Computed values

With HSE06@PBE, we obtain for scheelite ZrGeO$_4$(001) surface (slab thickness = 7.9 Å) an ionization potential of 8.74 eV.